{"formula": "cubic diamond (C)", "case": "substitutional Ga atom (GaC), charge state -1", "xc": "HSE06 hybrid DFT", "distance from Ga to C (the 4 nearest C) [Å]": 1.77, "stretching force constant between Ga and C (the 4 nearest C) [eV/Å²]": 27.8}